Simulation summary

Crystal	System	Functional	Remark	Ground-state q_Bader(O) [e]	q_Bader(O) with the core hole (hole charge included) [e]	ΔN_Bader of the adsorbate (core-hole state minus ground state, overestimates charge transfer)
bare non-crystalline InGaZnO4	O atom (in ClMoO2; bonded to Mo, and to Ga of the surface) of reacted MoO2Cl2 (split into ClMoO2 (on Ga and O) and Cl (on Zn)), coverage 0.86 per nm²	r2SCAN on r2SCAN+rVV10 geometries	one small patch, and a learned potential made the glass; other products may be lower	-1.02	-0.65	0.35